DFT results

| Crystal | Space group | System | Functional | Remark | Result |
|---|---|---|---|---|---|
| LaScGe₂O₇ | #5 | neutral O self-interstitial, 33-atom cell | DFT (r2SCAN) | - | calculated widest gap in the density of states around EF 4.069 eV; calculated energy gap between occupied and unoccupied states 4.069 eV |
| VW₃Se₈ | #25 | neutral missing W atom (site 3 of 3), 24-atom cell | r²SCAN+D3(BJ) | doubtful: the cells may be in different spin or electronic states, so their differences needn't come from the stated change | average DOS within approximately ±0.4 eV of the Fermi level 0.506 states/eV per atom |
| PdAuAg₄ | #12 | - | hybrid DFT (HSE06) | - | calculated bandgap 0.00 eV |
| Ta₃V | #225 | (110)-oriented surface, 6.8 Å film | DFT (r2SCAN) | - | average DOS within approximately ±0.2 eV of the Fermi level 1.367 states/eV per atom |